DFT results

| Crystal | Space group | Case | Functional | Density of states within about 0.4 eV of the Fermi level [states/eV per atom] |
|---|---|---|---|---|
| Nb2Ta2HfC5 | P-1 | chemically ordered, C2/m | AM05 | 0.312 |